1. trigonal SrZnBiH (P3m1), (11-20) facet, 11.2 Å thick film: DFT-HSE06 computed band gap E<sub>g</sub> 1.7 eV
2. triclinic MgPb<sub>6</sub>S<sub>7</sub> (P-1), neutral Pb monovacancy (VPb) (site 2 of 3), 28-atom simulation cell: OFR2 computed largest gap near E<sub>F</sub> 1.122 eV, computed E<sub>gap</sub> (HOMO-LUMO) 0.000 eV
3. cubic LaYAg<sub>2</sub> (Fm-3m), (110) facet, 5.2 Å thick film: DFT-HSE06 density of states within about 0.2 eV of the Fermi energy 0.927 states/eV per atom
4. monoclinic OsRh<sub>4</sub> (C2/m): DFT-r2SCAN θ<sub>D</sub> from elastic constants 486.7 K
5. trigonal Hf<sub>2</sub>Ni<sub>4</sub>ZnAl (P-3m1), (10-10) facet, 7.0 Å thick film: DFT-r2SCAN work function Φ 3.9 eV
6. Mg2Au3Ag4 (C2/m): DFT-PBEsol formation energy -0.3 eV per atom
7. tetragonal Zr<sub>2</sub>N<sub>2</sub>O (I4/mmm): DFT-r2SCAN (remark: doubtful) CBM effective mass 0.37 m0
8. Mo4Se3Te5 (Pm), Al substituting for Mo (site 4 of 4), 12.5% Al: r²SCAN+rVV10 cell length a 6.069 Å, cell parameter along the b axis 3.494 Å, c-axis length 13.95 Å, average bond length at the dopant site (6 nearest neighbors) 2.664 Å, per-atom volume change ΔV/V<sub>0</sub> 3.513 %
9. V5Mo2 (C2/m): DFT (LDA) (remark: doubtful: it includes the strain energy of another functional's geometry) formation energy -0.1 eV per atom
10. tetragonal Mn<sub>2</sub>FeGeN (I4/mcm): DFT-PBEsol density of states within about 0.4 eV of the Fermi energy 0.986 states/eV per atom, spin polarization near the Fermi level -5.74 %, maximum atom-resolved spin moment 0.476 μ_B
11. trigonal V<sub>2</sub>Fe (P-3m1), (10-10) facet, 14.0 Å thick film: HISS density of states within about 0.2 eV of the Fermi energy 0.280 states/eV per atom
12. monoclinic CdHg<sub>2</sub>SeTe<sub>2</sub> (C2), In on the Cd site (InCd), sublattice concentration 1/4: vdW-DF-cx (remark: doubtful: it includes the strain energy of another functional's geometry) ΔE<sub>sub</sub> -0.1 eV
13. orthorhombic Hf<sub>3</sub>NbCN<sub>2</sub> (Imm2), (100) facet, 11.1 Å thick film: DFT-HSE06 work function Φ 3.0 eV
14. monoclinic Sr<sub>2</sub>TaN<sub>3</sub> (C2/c): DD-RSH-CAM computed largest gap near E<sub>F</sub> 4.054 eV, computed E<sub>gap</sub> (HOMO-LUMO) 4.054 eV
15. monoclinic NbCrTe<sub>5</sub> (P2<sub>1</sub>/m), (100) facet, 8.8 Å thick film: DFT (LDA) total magnetic moment per atom 0.2 Bohr magnetons per atom
16. rhombohedral SrNiCuSi (R3m), (11-20) facet, 4.0 Å thick film: DFT (LDA) work function Φ 3.0 eV